DFT results

r²SCAN run on Zr3Ni2Cu4 (P-62m) finished: rigidity modulus = 48.9 GPa, Young's modulus of elasticity = 132 GPa, transverse contraction ratio = 0.35, crystal density = 7.98 g cm⁻³, hydrostatic bulk modulus = 150 GPa, universal anisotropic index = 0.33
r²SCAN run on Zr4AlGe7 (I-4m2) finished: atomic volume = 18 Å³/atom
r²SCAN+rVV10 run on PdGa2Br8 (C2/m) finished: electron effective mass me* along the b direction = 3.2 mₑ, effective mass mn* for electrons 12° away from [101] = 13 mₑ
HSE06 run on Sr₃MgCoO₆ (C2/c, monoclinic) finished: calculated bandgap energy = 3.1 eV